DFT results

According to binary-encounter-Bethe (BEB) theory on Hartree-Fock orbitals with an ωB97M-V threshold, gaseous Ni(OH)(Me-amd) (name: (N,N'-dimethylacetamidinato)(hydroxo)nickel) (remark: not checked against measurements; Hartree-Fock's electronic state may differ from DFT's) has a maximum total EI cross section of 17.9 Å² and an electron energy E_max at peak ionization cross section of 86 eV.
According to binary-encounter-Bethe (BEB) theory on Hartree-Fock orbitals with an ωB97M-V threshold, gaseous InH3(CO) (name: carbonyltrihydridoindium) (remark: not checked against measurements) has a maximum total EI cross section of 7.96 Å² and an electron energy E_max at peak ionization cross section of 77 eV.
According to binary-encounter-Bethe (BEB) theory on Hartree-Fock orbitals with an ωB97M-V threshold, gaseous CFCl (name: chlorofluoromethylene) has a maximum total EI cross section of 5.51 Å².
At the binary-encounter-Bethe (BEB) theory on Hartree-Fock orbitals with an ωB97M-V threshold level, gaseous TaCl2(OEt) (name: dichloro(ethoxo)tantalum) (remark: not checked against measurements; Hartree-Fock's electronic state may differ from DFT's; spin-contaminated) shows a maximum total EI cross section of 17.5 Å² and an electron energy E_max at peak ionization cross section of 74 eV.
According to binary-encounter-Bethe (BEB) theory on Hartree-Fock orbitals with an ωB97M-V threshold, gaseous SnCl3(OSiH3) (name: trichloro(siloxo)tin) (remark: not checked against measurements) has a maximum total EI cross section of 16.6 Å² and an electron energy E_max at peak ionization cross section of 72 eV.
At the binary-encounter-Bethe (BEB) theory on Hartree-Fock orbitals with an ωB97M-V threshold level, gaseous InH3(NCMe) (name: (acetonitrile)trihydridoindium) (remark: not checked against measurements) shows a maximum total EI cross section of 11.4 Å² and an electron energy E_max at peak ionization cross section of 74 eV.
According to binary-encounter-Bethe (BEB) theory on Hartree-Fock orbitals with an ωB97M-V threshold, gaseous LuCl3 (name: lutetium trichloride) (remark: not checked against measurements; Hartree-Fock's electronic state may differ from DFT's) has a maximum total EI cross section of 12.7 Å² and an electron energy E_max at peak ionization cross section of 73 eV.
At the binary-encounter-Bethe (BEB) theory on Hartree-Fock orbitals with an ωB97M-V threshold level, gaseous YI2(OH) (name: hydroxodiiodoyttrium) (remark: not checked against measurements; Hartree-Fock's electronic state may differ from DFT's) shows a maximum total EI cross section of 16.3 Å² and an electron energy E_max at peak ionization cross section of 58 eV.
According to binary-encounter-Bethe (BEB) theory on Hartree-Fock orbitals with an ωB97M-V threshold, gaseous CoI3 (name: cobalt triiodide) (remark: not checked against measurements; Hartree-Fock's electronic state may differ from DFT's) has a maximum total EI cross section of 17.3 Å² and an electron energy E_max at peak ionization cross section of 58 eV.
According to binary-encounter-Bethe (BEB) theory on Hartree-Fock orbitals with an ωB97M-V threshold, gaseous Rh(MeCp)2 (name: bis(methylcyclopentadienyl)rhodium) (remark: not checked against measurements; Hartree-Fock's electronic state may differ from DFT's) has a maximum total EI cross section of 32.8 Å² and an electron energy E_max at peak ionization cross section of 74 eV.
At the binary-encounter-Bethe (BEB) theory on Hartree-Fock orbitals with an ωB97M-V threshold level, gaseous IrCl2(OH) (name: dichloro(hydroxo)iridium) (remark: not checked against measurements; Hartree-Fock's electronic state may differ from DFT's; a ground state's spin is unsure) shows a maximum total EI cross section of 12.7 Å² and an electron energy E_max at peak ionization cross section of 78 eV.
At the binary-encounter-Bethe (BEB) theory on Hartree-Fock orbitals with an ωB97M-V threshold level, gaseous InCl(NMe2)2 (name: chlorobis(dimethylamido)indium) (remark: not checked against measurements) shows a maximum total EI cross section of 22.1 Å² and an electron energy E_max at peak ionization cross section of 77 eV.